Computed values

We ran PBEsol on Mo replacing Al at the (112)[11̄0] STGB in θ-CuAl₂ (0.83 nm² per solute atom) (remark: not checked against measurements; the fracture surfaces are metastable) and found that its Rice-Wang embrittlement energy per solute atom, signed negative for embrittlers and positive for cohesion enhancers, solute at its lowest-energy site on either fracture surface is 0.25 eV.